Calculated properties

[HSE06 hybrid DFT] GaN, (Li(Ga) + In(Ga)) complex, charge -1, spin 1/2, about Cs symmetry, nucleus: N with 2 Ga at 1.88 Å, 1 Li at 1.95 Å and 1 In at 2.08 Å, 3.24 Å from the atom with the most spin: net p spin on the atom (in its PAW sphere) = 0.032 electrons
[HSE06 hybrid DFT] zinc-blende GaP (F-43m), Ga on P's site, charge 0, spin 1, about C3v symmetry, nucleus: Ga with 4 Ga at 2.35 to 2.50 Å, part of the defect and with the most spin (remark: the ground state is unsure; the isotropic part lacks core polarization): isotropic ⁶⁹Ga hyperfine coupling a = -93.3 MHz, axial ⁶⁹Ga hyperfine coupling b (A∥ = a + 2b) = -46.0 MHz
[r2SCAN+rVV10] initially bare rutile SnO2(110), after replacing 1.6 O per nm² by 2 Br each, reaction O(surface) + 2 HBr(g) → 2 Br(surface) + H2O(g), 1.29 nm² cell (remark: not checked against measurements; sensitive to the slab's thickness): mean reaction energy (from zero up to this coverage) = -2.56 eV, mean reaction energy (from 0.8 per nm² up to this coverage) = -2.58 eV
[r2SCAN+rVV10 on rev-vdW-DF2 geometries] bare tetragonal W2N(001), of the β-Mo2N type, ordered monolayer of the amine C8H19N (R-NH2 → RNH2*, R = octyl) (remark: this kind of calculation missed its lab check): packing density with the lowest energy per molecule (out of 3.64 and 5.46) = 3.64 molecules/nm²
[PW6B95-D3(BJ)//ωB97X-D3(BJ)] vapor-phase conversion of TaH2(CH3)Cl2 and SiH4 into TaH3Cl2 and SiH3CH3 by exchange of ligands (remark: not checked against measurements): activation enthalpy at 298 K (from separated reactants, singlet path) = 76.0 kJ/mol
[r2SCAN meta-GGA] silver interstitial in amorphous AlN, charge -1 e, most stable site in each amorphous cell, cell-averaged (remark: a learned potential made the glass): Bader charge of Ag = -0.85 e, net spin moment = 0.0 μB
[HSE06 on r2SCAN geometries] amorphous oxide of In and Zn in the atomic ratio 1:5, Zn atom (bonded to 4 O; 3.36 Å from the defect) at interstitial H (charge -1; as H on metal; nearest metals Zn at 1.7 Å, In at 1.9 Å, Zn at 2.7 Å, Zn at 2.8 Å and Zn at 3.0 Å) (remark: such values missed their lab check; a learned potential made the glass; usually not the lowest form at this charge; includes a lasting rearrangement of the glass): quadrupole coupling C_Q of ⁶⁷Zn = -16.0 MHz
[r2SCAN on HSE06 geometries] monoclinic ZrO2 (P21/c), Cr(Zr), charge -1, spin 3/2, about C1 symmetry, nucleus: Cr with 6 O at 1.93 to 2.23 Å, part of the defect and with the most spin (remark: transition-metal guests' couplings missed their lab check; the orbital term is left out, and may be large; in a test radical the isotropic part was over 25% off the all-electron value): isotropic ⁵³Cr hyperfine coupling a = 28.9 MHz, axial ⁵³Cr hyperfine coupling b (A∥ = a + 2b) = -1.01 MHz
[LDA + Kubo-Greenwood on PBEsol geometries] Ru45Si30O25 as a non-crystalline solid, quenched from the melt, no thermal motion (remark: the same calculation in r2SCAN missed its lab check on glasses; the true value may be far higher, owing to localization; its elements have begun to separate, so it may depend on the cell's size; a learned potential made the glass): residual resistivity = 321 μΩ cm
[HSE06 hybrid DFT] hexagonal La2O3 (P-3m1), (Zr(La) + Y(La)) complex, charge 0, spin 1/2, about Cs symmetry, nucleus: La with 7 O at 2.34 to 2.77 Å, 6.46 Å from the atom with the most spin, mean of 2 alike (remark: this charge is never the stable one; the isotropic part lacks core polarization): principal ¹³⁹La hyperfine value (smallest in size) = 15.5 MHz, principal ¹³⁹La hyperfine value (middle in size) = 16.2 MHz, principal ¹³⁹La hyperfine value (largest in size) = 16.4 MHz
[optB86b-vdW on r2SCAN geometries] TaN (P-62m), vacancy-mediated migration of Zn, occupying the Ta lattice site, associated with a missing Ta atom (remark: not checked against measurements; activation energies built on it missed their lab check): migration barrier (within the (001) plane) = 3.87 eV, upper bound on the migration barrier (in all three dimensions) = 4.76 eV, top of the highest hop in which the guest moves (above the lowest guest-vacancy pair) = 3.87 eV
[r2SCAN+rVV10] hydroxylated α-Al2O3(0001) surface with 15.3 bridging OH groups per nm², N atom (in a molecule with no bond to the surface; bonded to 2 C and Zr; accepting an H bond from O; one of 3 alike) of intact adsorbed ZrCp(NMe2)3, coverage 0.73 × 10¹⁴ cm⁻²: shortest bond length N-C = 1.45 Å, longest bond length N-C = 1.46 Å, bond length N-Zr = 2.08 Å, hydrogen-bond length from H to its acceptor (accepted from O) = 2.27 Å, height above the adsorbate-free surface's top heavy atom = 3.1 Å
[RPBE] Mo2C (Pbcn), uniaxial tension along [010] in the ζ-Fe2N-type cell (a < c < b), remaining stress components fully relaxed (remark: past the first instability in r2SCAN): true tensile stress (at 27.5% tensile strain) = 31.8 GPa
[PBE0-D3(BJ)//ωB97X-D3(BJ)] gas-phase dissociative ionization e⁻ + Sn(hmds)(OH) → Sn(hmds)⁺ + OH + 2 e⁻, hmds: bis(trimethylsilyl)amido (remark: not checked against measurements): thermochemical threshold energy at 0 K = 9.56 eV
[r2SCAN meta-GGA] a-InGaZnO (In:Ga:Zn = 2:3:1), O atom (bonded to 3 In and 1 Ga at 1.99 to 2.30 Å), quenched structure 5, no defects (remark: such values missed their lab check; a learned potential made the glass; the sign means little, as η is near 1): quadrupole coupling C_Q of ¹⁷O = -2.05 MHz, field-gradient asymmetry η = 0.94
[optB88-vdW//rev-vdW-DF2] elementary step *SiCl2F → *SiClF + *Cl on the Si/Ti-terminated (131) facet of TiSi2 (C54 structure, a < b < c) (remark: the same calculation in rev-vdW-DF2 missed its lab check): activation barrier from the adsorbed reactant = 0.06 eV